## HfZrSeTe$_{3}$ [Cm]
r2SCAN+D3(BJ) results
density of states N(E) averaged over approximately E$_{F}$ ± 0.2 eV: 0.125 states/eV per atom

## BaPdSi [P2$_{1}$3], (0 0 1) face, 10.0 Å thick layer
DFT (r2SCAN) results
density of states N(E) averaged over approximately E$_{F}$ ± 0.2 eV: 0.585 states/eV per atom

## Y2RhGa3, (10-10) film, about 14 Å thick (on the ordered crystal's own axes), with Pb for the outermost Ga
DFT (PBEsol) results
density of states N(E) averaged over approximately E$_{F}$ ± 0.2 eV: 0.521 states/eV per atom

## Y$_{2}$CuGa [Fm$\bar{3}$m], (1 1 0) face, 12.3 Å thick layer
mBEEF results
remark: doubtful
density of states N(E) averaged over approximately E$_{F}$ ± 0.2 eV: 0.566 states/eV per atom

## Ag$_{2}$Cu$_{3}$In [Cm], (0 1 0) face, 9.1 Å thick layer
hybrid DFT (HSE06) results
density of states N(E) averaged over approximately E$_{F}$ ± 0.2 eV: 0.322 states/eV per atom

## Sr$_{4}$SnP [P4/mmm], (1 0 1) face, 8.7 Å thick layer
DFT (PBEsol) results
density of states N(E) averaged over approximately E$_{F}$ ± 0.2 eV: 0.583 states/eV per atom

## HfZr2Ag [P4/mmm], (110) surface, 8.9 Å film
HSE12s results
density of states N(E) averaged over approximately E$_{F}$ ± 0.2 eV: 0.961 states/eV per atom

## HfTa$_{2}$Nb$_{2}$ [R$\bar{3}$m], (10$\bar{1}$0) face, 10.9 Å thick layer
r2SCAN+SOC results
density of states N(E) averaged over approximately E$_{F}$ ± 0.2 eV: 1.195 states/eV per atom

## VRu3 [P63/mmc], (10-10) surface, 4.7 Å film
HISS results
density of states N(E) averaged over approximately E$_{F}$ ± 0.2 eV: 0.654 states/eV per atom

## HfV$_{2}$WN$_{2}$ [P4mm]
MS1 results
density of states N(E) averaged over approximately E$_{F}$ ± 0.2 eV: 0.534 states/eV per atom

## LaPdZn$_{2}$Si [Imm2], (0 1 0) face, 8.6 Å thick layer
DFT (r2SCAN) results
remark: doubtful
density of states N(E) averaged over approximately E$_{F}$ ± 0.2 eV: 0.487 states/eV per atom

## ZrNiGe [Pnma], (010) surface, 5.8 Å film
DFT (r2SCAN) results
density of states N(E) averaged over approximately E$_{F}$ ± 0.2 eV: 0.922 states/eV per atom

## Cu$_{8}$Al, thin (100)-oriented layer, slab thickness ca. 8 Å, Miller indices {110} in the underlying cubic lattice, Ni substitution at the outermost Cu positions
DFT-LDA results
remark: doubtful
density of states N(E) averaged over approximately E$_{F}$ ± 0.2 eV: 0.791 states/eV per atom

## Rh$_{3}$Pd [P4/mmm]
DFT (PBEsol) results
density of states N(E) averaged over approximately E$_{F}$ ± 0.2 eV: 1.453 states/eV per atom
average Fermi velocity: 3.621 10⁵ m/s

## CoTe$_{2}$ [C2/m], (1 0 0) face, 9.6 Å thick layer
r2SCAN+rVV10 results
density of states N(E) averaged over approximately E$_{F}$ ± 0.2 eV: 0.591 states/eV per atom

## Ba$_{4}$Mg$_{5}$Y, thin (110)-oriented layer, ca. 12 Å thick, in the ordered crystal's own setting
hybrid DFT (HSE06) results
density of states N(E) averaged over approximately E$_{F}$ ± 0.2 eV: 0.922 states/eV per atom

## Ba2AgO4 [I4/mmm]
DFT (r2SCAN) results
density of states N(E) averaged over approximately E$_{F}$ ± 0.2 eV: 0.118 states/eV per atom

## Ir$_{4}$Rh$_{4}$Ni, thin (110)-oriented layer, film thickness ~11 Å, plane indexed on the ordered lattice, Zn replacing the outermost Ir atoms
DFT (PBEsol) results
density of states N(E) averaged over approximately E$_{F}$ ± 0.2 eV: 1.312 states/eV per atom

## HfZrSe$_{2}$Te$_{2}$ [Pm], freestanding sheet, layer count 4
rVV10 results
density of states N(E) averaged over approximately E$_{F}$ ± 0.2 eV: 0.178 states/eV per atom

## TiVGe [P4/nmm], (0 0 1) face, 7.0 Å thick layer
DFT (r2SCAN) results
density of states N(E) averaged over approximately E$_{F}$ ± 0.2 eV: 0.785 states/eV per atom
near-E$_{F}$ spin polarization: 48.56 %
highest spin magnetic moment among all atomic sites: 0.919 μB

## TaSn$_{2}$ [Fddd], (0 1 0) face, 4.9 Å thick layer
hybrid DFT (HSE06) results
density of states N(E) averaged over approximately E$_{F}$ ± 0.2 eV: 0.554 states/eV per atom

## Sr$_{2}$PdGa$_{3}$ [P$\bar{6}$m2], (11$\bar{2}$0) face, 4.3 Å thick layer
DFT (r2SCAN) results
remark: doubtful
density of states N(E) averaged over approximately E$_{F}$ ± 0.2 eV: 0.603 states/eV per atom

## FeCo$_{4}$ [I4/m], (1 0 1) face, 7.6 Å thick layer
DFT (r2SCAN) results
density of states N(E) averaged over approximately E$_{F}$ ± 0.2 eV: 0.780 states/eV per atom
near-E$_{F}$ spin polarization: -70.50 %
highest spin magnetic moment among all atomic sites: 3.119 μB

## TaNbInC [P$\bar{6}$m2], (11$\bar{2}$0) face, 6.3 Å thick layer
r2SCAN+SOC results
density of states N(E) averaged over approximately E$_{F}$ ± 0.2 eV: 0.513 states/eV per atom

## Ca2IrZn6 [P-3m1], (0001) surface, 11.9 Å film
DFT-LDA results
remark: doubtful
density of states N(E) averaged over approximately E$_{F}$ ± 0.2 eV: 0.426 states/eV per atom

## Hf$_{2}$TaS$_{3}$Te$_{3}$ [Cm]
rMS-RPBEl results
density of states N(E) averaged over approximately E$_{F}$ ± 0.2 eV: 0.401 states/eV per atom

## Ti$_{6}$C$_{3}$O$_{2}$ [C2/m], (1 1 0) face, 13.0 Å thick layer
TM results
density of states N(E) averaged over approximately E$_{F}$ ± 0.2 eV: 0.475 states/eV per atom

## FeCoZn [I4mm], (1 0 0) face, 11.4 Å thick layer
DFT (PBEsol) results
density of states N(E) averaged over approximately E$_{F}$ ± 0.2 eV: 0.730 states/eV per atom
near-E$_{F}$ spin polarization: -44.55 %
highest spin magnetic moment among all atomic sites: 2.799 μB

## MgYCu$_{2}$ [Fm$\bar{3}$m]
rev-vdW-DF2 results
density of states N(E) averaged over approximately E$_{F}$ ± 0.2 eV: 0.824 states/eV per atom
average Fermi velocity: 4.370 10⁵ m/s

## CaPdIn$_{2}$ [Cmcm]
r2SCAN+SOC results
density of states N(E) averaged over approximately E$_{F}$ ± 0.2 eV: 0.385 states/eV per atom

## Cr$_{4}$Al [I4/m]
rMGGAC results
density of states N(E) averaged over approximately E$_{F}$ ± 0.2 eV: 0.596 states/eV per atom

## Mg$_{6}$Pd$_{5}$Sn [Immm], (0 0 1) face, 13.3 Å thick layer
hybrid DFT (HSE06) results
remark: doubtful
density of states N(E) averaged over approximately E$_{F}$ ± 0.2 eV: 0.300 states/eV per atom